Simulation summary

Compound, Space group, Theory, Volume [Å³/atom]
half-Heusler NbFeBi, F-43m, DFT-PBEsol, 18.1